GGA-PBEsol gives the Co-Ni-Sn compound CoNi2Sn4 (C2/m) a density of states within about 0.2 eV of the Fermi level of 0.549 states/eV per atom. r²SCAN gives the (001) surface of cobalt nickel silicide (CoNiSi2) (P21) (8.8 Å film) a surface energy of 1.39 J/m2. GGA-PBEsol predicts that a neutral Te-on-I antisite in Rb2TeBr4I2 (I4/m) (36-atom cell) has a net spin moment of the cell of 1 μB and a largest spin moment on one atom of 0.499 μB. r²SCAN gives lanthanum yttrium bismuth antimonide (LaY4Bi4Sb) (Immm) an energy of formation of -1.22 eV/atom. LDA+U gives an ultrathin sheet of vanadyl difluoride (Imm2) (2 layers) a net moment of 0.25 μB/atom. GGA-PBEsol predicts that a neutral Se-on-Pb antisite (site 2 of 5) in Pb5Sn3SSe7 (Pm) (32-atom cell, from the pure elements) has a defect formation energy of 2.03 eV. GGA-PBEsol gives the Ho-Ni-Bi compound HoNiBi (F-43m) a volume of 21.8 Å³/atom. r²SCAN predicts that the (11-20) surface of cesium rubidium lanthanum oxide (CsRbLa2O4) (P-6m2) (9.3 Å film) has a surface energy of 0.72 J/m2. HISS predicts that a neutral molybdenum antisite on the zirconium site (site 2 of 2) in zirconium niobium molybdenum nitride (Zr3Nb2MoN6) (P-6m2) (48-atom cell) has a density of states within about 0.4 eV of the Fermi level of 0.296 states/eV per atom. HSE predicts that lanthanum scandium oxide (R-3) has a density of 5.380 g/cm³, a mean distance to the nearest neighbour of 2.149 Å, a lattice constant a of 5.681 Å, a lattice constant c of 15.36 Å and a mean distance from Sc to its 6 nearest neighbours of 2.140 Å. As measured, LaScO3 (perovskite, Pnma) has a density of 5.786 g/cm³ (from unit-cell volume). GGA-PBEsol gives an ultrathin sheet of Y2GeCl2 a work function of 4.23 eV. r2SCAN+rVV10 gives an antimony-for-selenium substitution in Y2CSe (P63/mmc) (1 in 8) a substitution energy of 3.35 eV. MACE-MPA-0 (machine-learned potential) gives titanium hafnium niobium oxide (TiHf2NbO8) (Cmmm) a lowest optical phonon at the zone centre (negative if imaginary) of -47.45 cm⁻¹. r²SCAN gives the (001) surface of Pb2SO4F2 (C2/c) (4.1 Å film) an electron affinity of 1.57 eV. HSE predicts that the (11-20) surface of Cd2Zn2Se3Te (R3m) (6.3 Å film) has an ionization energy of 6.03 eV. SCAN+rVV10 gives the (010) surface of Mg-Ir-Zn compound Mg2Ir3Zn3 (Amm2) (17.8 Å film) (remark: doubtful: it includes the strain energy of another functional's geometry) a surface energy of 1.80 J/m2. r²SCAN gives the (100) surface of W-Ag-Cu compound WAgCu (I4mm) (10.9 Å film) a calculated band gap of 0.00 eV. HSE12s predicts that the (10-10) surface of zirconium tantalum aluminum carbide (ZrTaAlC) (P63mc) (8.2 Å film) has a calculated band gap of 0.00 eV. LDA+U+SOC gives an ultrathin sheet of uranyl difluoride an ionization energy of 9.80 eV. SevenNet-l3i5 (machine-learned potential) predicts that a carbon-for-oxygen substitution (site 4 of 4) in monoclinic lanthanum orthotantalate (1 in 16) has a substitution energy of 7.68 eV. HSE gives the (11-20) surface of rubidium hexafluororuthenate(V) (R-3m) (3.9 Å film) a net moment of 0.38 μB/atom. MS-PBEl gives a tantalum-for-zirconium substitution in Zr-Cu-Al compound Zr2CuAl5 (Pbam) (1 in 8) a density of states within about 0.4 eV of the Fermi level of 0.270 states/eV per atom. r²SCAN predicts that the (11-20) surface of InAl3N2P2 (P3m1) (5.3 Å film) has a calculated smallest direct gap of 1.477 eV. PET-OMat-S (machine-learned potential) gives RbK2TeH (P4/mmm) an elastic constant C44 of 5.50 GPa and a Poisson's ratio (Hill average) of 0.255.